DFT results

Calculations on the reaction AlBr* + F* + SiBr4(g) → AlBr2* + SiFBr3(g) at a top Al atom (originally bonded to 5 F) on surface site with coordination number 5 on α-AlF3(01-12) (periodic surface cell, 1.92 nm² in area) with HSE06-D3(BJ)//r²SCAN+rVV10 (remark: not checked against measurements; a state may be metastable) yield a ΔE_uptake of the ligand of 0.06 eV. With rev-vdW-DF2//r²SCAN+rVV10, we obtain for the reaction Hf(NMe2)3* + Cl* + HNMe2(g) → Hf(NMe2)4* + HCl(g) at a top Hf atom (originally bonded to 4 O and 3 Cl) on chlorine-terminated m-HfO2(-111) with a Cl surface density of 9.2 nm⁻² (periodic surface cell, 1.31 nm² in area) (remark: not checked against measurements; a state may be metastable; includes the strain of a crowded layer; may include a rearrangement of the surface) a ΔE_uptake of the ligand of 1.58 eV. With RPBE//r²SCAN+rVV10, we obtain for the reaction Hf(acac)2* + F* + Hacac(g) → Hf(acac)3* + HF(g) at the added Hf atom (originally bonded to 6 F) on HfF4(100) plus one HfF4 unit (periodic surface cell, 1.52 nm² in area) (remark: not checked against measurements; a state may be metastable; crowded by its periodic images) a ΔE_uptake of the ligand of 1.22 eV. With r²SCAN+rVV10, we obtain for the reaction Al(CH3)* + F* + Al(CH3)3(g) → Al(CH3)2* + AlF(CH3)2(g) at a top Al atom (originally bonded to 3 F and 3 O) on fluorinated α-Al2O3(0001), with 10.2 F per nm² (in a rebuilt form of the surface, 1.37 nm² cell) (remark: not checked against measurements; a state may be metastable; the starting site has a lower form; the surface has many rebuilt forms, and lower ones may exist) a ΔE_uptake of the ligand of 1.03 eV. With r²SCAN+rVV10, we obtain for the reaction Zr* + F* + HCOOH(g) → Zr(HCOO)* + HF(g) at a top Zr atom (originally bonded to 6 F) on β-ZrF4(100) slab (periodic surface cell, 1.54 nm² in area) (remark: not checked against measurements) a ΔE_uptake of the ligand of -0.51 eV. With RPBE//r²SCAN+rVV10, we obtain for the reaction Hf(hfac)* + Hhfac(g) → Hf(hfac)2* + H* (on O) at a top Hf atom (originally bonded to 6 O) on bare monoclinic HfO2(-111) (1.31 nm² cell) (remark: not checked against measurements; a state may be metastable) a ΔE_uptake of the ligand of -0.17 eV. With ωB97M-V//r²SCAN+rVV10, we obtain for the reaction Hf* + F* + Hacac(g) → Hf(acac)* + HF(g) at a top Hf atom (originally bonded to 6 F) on HfF4(100) (1.52 nm² cell) (remark: not checked against measurements) a ΔE_uptake of the ligand of -1.35 eV. Calculations on the reaction Zn* + F* + NH3(g) → Zn(NH2)* + HF(g) at a top Zn atom (originally bonded to 4 F and 1 O) on fluorinated w-ZnO(10-10) (11.9 F/nm²) (periodic surface cell, 1.34 nm² in area) with r²SCAN+rVV10 (remark: not checked against measurements; the surface is metastable, as it has a lower form) yield a ΔE_uptake of the ligand of 0.00 eV.